With optPBE-vdW, we obtain for a Hg-on-Cu substitution in MnCu<sub>2</sub>GeS<sub>4</sub> (space group No. 121) (site fraction 1/8) a total magnetic moment per cell of 19.02 μ_B and a largest on-site spin moment of 4.045 μ_B.

Calculations on Na substituting for Nb in fergusonite YNbO4 (space group C2/c) (1 in 4) with optPBE-vdW yield a total magnetic moment per cell of 4 μ_B and a largest on-site spin moment of 0.623 μ_B.

With MVS, we obtain for a neutral missing Ge atom in MnNa<sub>2</sub>GeO<sub>4</sub> (space group No. 7) (32-atom supercell) a total magnetic moment per cell of 16 μ_B and a largest on-site spin moment of 3.694 μ_B.

With r2SCAN, we obtain for N substituting for O (site 2 of 2) in TaV2MoO6 (space group P1) (1 in 18) (remark: doubtful) a total magnetic moment per cell of 8 μ_B and a largest on-site spin moment of 2.096 μ_B.

Calculations on Ba-site Sc (ScBa) in 2H-barium nickel trioxide (space group P6₃/mmc) (1 out of 6) with r2SCAN+rVV10 yield a total magnetic moment per cell of 1 μ_B and a largest on-site spin moment of 0.831 μ_B.

Calculations on a neutral missing As atom in Tl<sub>3</sub>AsSe<sub>3</sub> (space group No. 160) (28-atom supercell) with LDA (remark: doubtful) yield a total magnetic moment per cell of 0.254 μ_B and a largest on-site spin moment of 0.021 μ_B.

Calculations on Ta substituting for Cd in Cu2CdSiS4 (space group Pmn21) (1 in 4) with WC yield a total magnetic moment per cell of 1 μ_B and a largest on-site spin moment of 0.572 μ_B.

Calculations on a Mo-on-Al substitution in cubic double perovskite NbAlSr<sub>2</sub>O<sub>6</sub> (site fraction 1/4) with TM yield a total magnetic moment per cell of 3 μ_B and a largest on-site spin moment of 1.916 μ_B.

With optB86b-vdW, we obtain for Cl substituting for Te (next to 3 As and 3 Sn) in Sn2As2Te5 (space group P-3m1) (1 in 20) (remark: doubtful) a total magnetic moment per cell of 0.007 μ_B and a largest on-site spin moment of 0.001 μ_B.

Calculations on S substituting for O (next to 3 Cr and 2 Mg) in MgCr2O4 (space group Cmcm) (1 in 24) with r2SCAN (remark: not the ground state) yield a total magnetic moment per cell of 36 μ_B and a largest on-site spin moment of 2.581 μ_B.

Calculations on a neutral missing Sc atom (site 2 of 2) in NbSc<sub>2</sub>LiO<sub>6</sub> (space group No. 146) (40-atom supercell) with r2SCAN yield a total magnetic moment per cell of 1 μ_B and a largest on-site spin moment of 0.765 μ_B.

Calculations on a Ti-on-Ga substitution in wurtz-stannite GaCd<sub>2</sub>AgS<sub>4</sub> (site fraction 1/4) with optB88-vdW yield a total magnetic moment per cell of 0.926 μ_B and a largest on-site spin moment of 0.823 μ_B.

With optB86b-vdW, we obtain for As replacing Te (AsTe) in KRb₂TeH (space group P4/mmm, #123) (1 out of 8) a total magnetic moment per cell of 1 μ_B.

With PBEsol, we obtain for an O-on-F substitution (site 3 of 3) in Ni<sub>2</sub>K<sub>3</sub>F<sub>7</sub> (space group No. 139) (site fraction 1/14) (remark: not the ground state) a total magnetic moment per cell of 7 μ_B and a largest on-site spin moment of 1.664 μ_B.

With PBEsol, we obtain for an Ag-on-Mg substitution in MnMgRb<sub>2</sub>F<sub>6</sub> (space group No. 123) (site fraction 1/4) (remark: not the ground state) a total magnetic moment per cell of 19 μ_B and a largest on-site spin moment of 4.015 μ_B.

Calculations on Ni substituting for Ta in wolframite InTaO4 (space group P2/c) (1 in 4) with optB88-vdW yield a total magnetic moment per cell of 1 μ_B and a largest on-site spin moment of 0.358 μ_B.